Calculated properties

HfCd2 (P63/mmc), +2% biaxial strain in the (0001) plane, other dimensions held | DFT (PBEsol) | density of states within about 0.4 eV of the Fermi energy: 0.970 states/eV per atom | strain energy: 10.95 meV/atom | average in-plane normal stress (+ tensile, − compressive): 4.349 GPa
NbW3Se8 (P-6m2), +2% biaxial strain in the (0001) plane | DFT-LDA | density of states within about 0.4 eV of the Fermi energy: 0.228 states/eV per atom
Fe<sub>3</sub>Co<sub>3</sub>PtNi<sub>5</sub> (Pm, #6), +2.4% [001] uniaxial strain | DFT-LDA | density of states within about 0.4 eV of the Fermi energy: 0.905 states/eV per atom | spin polarisation in the vicinity of the Fermi level: -40.79 % | maximum local spin moment: 2.774 Bohr magnetons
NbZrTi<sub>2</sub>O<sub>8</sub> (I-4m2, #119) | r2SCAN meta-GGA | density of states within about 0.4 eV of the Fermi energy: 0.118 states/eV per atom | spin polarisation in the vicinity of the Fermi level: 45.56 % | maximum local spin moment: 0.652 Bohr magnetons
Ta2WMoSi8 (Cmm2), -3% biaxial strain in the (100) plane, other dimensions held | DFT (PBE) | density of states within about 0.4 eV of the Fermi energy: 0.226 states/eV per atom | strain energy: 47.63 meV/atom | average in-plane normal stress (+ tensile, − compressive): -19.36 GPa
TaNb3O8 (Pmmm) | r2SCAN+rVV10 | density of states within about 0.4 eV of the Fermi energy: 0.428 states/eV per atom
ScTiN2 (P4/mmm), P4/mmm order with 22% unlike pairs | DFT (PBEsol) | density of states within about 0.4 eV of the Fermi energy: 0.271 states/eV per atom
Th<sub>5</sub>Sb<sub>3</sub> (P6<sub>3</sub>/mcm, #193), 2 GPa | r2SCAN+D3(BJ)-ATM | density of states within about 0.4 eV of the Fermi energy: 1.012 states/eV per atom
ReMo3S8 (P-6m2) | GFN1-xTB (tight binding) (remark: doubtful: it relaxed to a cell whose proportions differ from the given one's by over 8%) | density of states within about 0.4 eV of the Fermi energy: 0.209 states/eV per atom | Voigt–Reuss–Hill shear modulus: 18.82 GPa | isotropic Young's modulus in the Voigt–Reuss–Hill (VRH) scheme: 50.55 GPa | c<sub>11</sub>: 134.9 GPa | c<sub>12</sub>: 61.34 GPa | c<sub>13</sub>: 11.93 GPa
ordered Ta<sub>0.5</sub>Nb<sub>0.5</sub>N (P-6, #174), -1.5% (0001) biaxial strain, out-of-plane dimension fixed | LAK (remark: doubtful) | density of states within about 0.4 eV of the Fermi energy: 0.102 states/eV per atom
Hf2ZrTaSe8 (P2/m), +1% uniaxial strain along [010], other dimensions held | r2SCAN+D3(BJ) (remark: doubtful) | density of states within about 0.4 eV of the Fermi energy: 0.246 states/eV per atom
ZrMoSe2Te2 (Pm) | DFT (PBE) | density of states within about 0.4 eV of the Fermi energy: 0.642 states/eV per atom